r2SCAN predicts that oxygen interstitial (O_i) in amorphous In-Ga oxide with In:Ga = 1:2 (site forming a peroxide in charge state 0, one O bonded to Ga (1.95 Å) and In (2.36 Å), the other to Ga (1.91 Å) and In (2.17 Å)) (remark: a learned potential made the glass; not checked against measurements, and a related check on crystals missed; the RPA puts such levels lower in energy; one site in one model; includes a lasting rearrangement of the glass) has a charge-state transition level (0/2-) under the CBM of 1.19 eV.
r2SCAN-D4//ωB97X-D3(BJ) predicts that gaseous c-C5F10 (name: decafluorocyclopentane) (remark: not checked against measurements) has an anion vertical detachment energy of 1.93 eV.
r2SCAN+rVV10 gives the reaction CoBr* + Cl* + HBr(g) → CoBr2* + HCl(g) at a top Co atom (originally bonded to 5 Cl) on CoCl$_2$(10$\bar{1}$4) surface (A = 1.49 nm² per surface cell) (remark: not checked against measurements) a ΔE$_{rxn}$ for the ligand-uptake step of -0.12 eV.
rev-vdW-DF2 gives RuCp adsorbed on Ru(0001) precovered with 3.9 CN per nm² (lateral cell area: 1.02 nm²) a shortest adsorbate-surface Ru-Ru bond length of 2.52 angstrom, a maximum Ru-C bond length within the adsorbate of 2.25 angstrom and a r$_{max}$(C–C), adsorbate-internal bonds of 1.44 angstrom.
r2SCAN+rVV10 gives a substrate-free ZrO$_2$ film 6 cation layers thick, cut parallel to the (010) plane of the monoclinic P21/c crystal (each surface carrying 1 added H$_2$O per 27 Å²) (remark: not checked against measurements) a surface stress along the 5.13 Å cell edge (tensile positive) of 0.27 N/m, a surface stress perpendicular to the 5.13 Å cell edge (tensile positive) of 1.44 N/m and an abs. shear surface stress (along the 5.13 Å cell axis) of 1.26 N/m.
detailed balance with unit sticking on rev-vdW-DF2 gives the surface species AlH$_2$(Me-amd) on aluminum/iridium-terminated IrAl(110) (Me-amd: N,N'-dimethylacetamidinate) (remark: this method missed its lab check on binding energies; a bond is so stretched that an adsorbate may be little more than its pieces) a log10 of the rate constant for desorption in s⁻¹ at 200 °C of -23.2, a log10 of the rate constant for desorption in s⁻¹ at 300 °C of -16.1 and a log10 of the rate constant for desorption in s⁻¹ at 400 °C of -11.2.
HSE06 predicts that interstitial oxygen in amorphous indium gallium zinc oxide (In:Ga:Zn = 3:1:2) (at a site where it rests at charge 0 as a peroxide ion, with O bonded to Zn at 2.02 Å, and O bonded to Zn at 1.93 Å, Ga at 1.98 Å, In at 2.39 Å) (remark: a learned potential made the glass; not checked against measurements, and a related check on crystals missed; the RPA puts such levels lower in energy; one site in one model) has a charge-state transition level (0/2-) under the CBM of 0.82 eV.
PBEsol gives Sc-doped wurtzite GaN with Sc on 29.2% of cation sites (stress-free, one Ga$_{34}$Sc$_{14}$N$_{48}$ SQS, most favourable unconstrained ferroelectric reversal path identified in a cell of 48 f.u.) (remark: not checked against measurements) a polarization switching barrier of 81.6 meV per formula unit.
DLPNO-CCSD(T)/CBS//B3LYP-D4 plus ωB97M-V/SMD solvation predicts that the aqueous cleavage of the P-O bond of PO(OH)2-OPO(OH)2 (a cluster model of phosphosilicate glass) by acid hydrolysis with H3O⁺ (3 further explicit waters, etchant at 1 mol/L, associative path) (remark: this method missed its lab check; probably too high, as the hydronium must stay beside the bond) has an overall free-energy barrier ΔG‡ (25 °C, largest climb from the reactants or any earlier minimum) of 89.9 kJ mol⁻¹ and a log10 of the per-bond transition state theory rate in s⁻¹ at 25 °C in 1 M etchant of -3.0.
PBE0-D3(BJ)//ωB97X-D3(BJ) gives the gas-phase DEA reaction e⁻ + CN → N + C⁻ (parent molecule: cyano radical) (remark: not checked against measurements) a thermochemical threshold at 0 K of 6.20 eV.
PBEsol ΔSCF on HSE06 geometries predicts that a Zr atom (bonded to 6 O at 2.02 to 2.53 Å; 6.0 Å into the amorphous Hf0.5Zr0.5O2 from the interface) in a stack of amorphous SiO$_2$ capped with amorphous Hf$_{0.5}$Zr$_{0.5}$O$_2$ (remark: atoms' shifts narrowly missed their lab check; one small model of the interface) has a Zr 3d core-electron binding energy shift (ΔCEBE), with the a-Hf$_{0.5}$Zr$_{0.5}$O$_2$ interior average set to zero of 0.23 eV, an initial-state contribution to the Zr 3d core-level shift relative to the mean line inside the amorphous Hf$_{0.5}$Zr$_{0.5}$O$_2$ of 0.27 eV and a final-state contribution to the Zr 3d core-level shift relative to the mean line inside the amorphous Hf$_{0.5}$Zr$_{0.5}$O$_2$ of -0.04 eV.
r2SCAN on r2SCAN+rVV10 geometries gives the reaction Si-O + NH3 → Si-NH2 + H-O of one molecule with one Si-O bond in Si$_2$N$_2$O in non-crystalline form (for one representative 1.61 Å Si–O bond, attacked Si coordinated by 3 O and 1 N, leaving O by 2 Si, Si–O–Si angle 122°) (remark: barely checked against measurements; a learned potential made the glass; probably about 0.2 eV too low, to judge by coupled cluster on molecules; the attacked bond doesn't fully break) an E$_{TS}$ (vs. free gas + empty glass) of 3.29 eV.
r2SCAN+rVV10 predicts that the band of the C-Si stretch of SiH2 bonded to C and Cl (mixed with the skeletal bend at C bonded to four Si; one mode per cell) at the reacting site after the step SiH2Cl2(g) → SiH2Cl* + Cl* (at the two atoms of one dimer (bare Si and bare C)) on Si(001)-2×1 with all other surface sites capped by H (A$_{cell}$ = 2.4 nm²) (remark: the product may have lower forms) has a d$_{avg}$ of the bonds involved in the stretching mode of 1.888 angstrom, a bond-projected interatomic force constant in Cartesian coordinates of 11.5 eV/Å² and a portion of the band attributable to the stated motion of 57 %.
r2SCAN+rVV10 predicts that monoclinic (P21/c) ZrO2 with Ce on 6.25% of the cation sites (clamped to the polar phase's (111) plane at +1% biaxial strain, in its own lowest orientation, one quasi-random Zr30Ce2O64 cell) has a density of 6.172 g/cm^3 and an effective polar phonon frequency of 331 cm-1.
optB86b-vdW predicts that a vertical stack of monolayer MoS$_2$ (top) and polar monolayer α-In$_2$Se$_3$ (bottom) (√7×√7 on 2×2 cells, rotated by 19°, the polar layer strained to fit, the polar layer's dipole towards MoS2, which lies on its fourfold side) (remark: not checked against measurements) has a vacuum-aligned VBM (upper-side vacuum) of -5.526 eV and a CBM energy referenced to the top-surface vacuum level of -4.724 eV.
r2SCAN predicts that the 12 O atoms (those within 4 Å of the defect) at an O vacancy holding one H (charge -1; as H on metal; the missing O was bonded to 2 Ga and 1 Zn; nearest metals Ga at 1.9 Å, Zn at 1.9 Å, Ga at 2.4 Å, Zn at 3.2 Å and Ga at 3.3 Å) in amorphous Ga-Zn-O with Ga:Zn = 1:1 (remark: not checked against measurements; a learned potential made the glass; metals trap two of the electrons, and in HSE06 such forms are almost never as stable as charge +1; without the cell's charged background, about 0.2 eV higher per unit of positive charge) has a mean O 1s ΔBE (initial state, same atoms, defective minus defect-free) of -0.18 eV.